{"formula": "gaseous S(OH)(OtBu)", "case": "name: (tert-butoxo)(hydroxo)sulfur", "xc": "ωB97M-V//ωB97X-D3(BJ)", "S 3p character of the excess-electron orbital in the rearranged anion [%]": 63, "O 2p character of the excess-electron orbital in the rearranged anion [%]": 33, "RMS orbital radius r_rms of the additional electron in the rearranged negative ion [Å]": 1.6}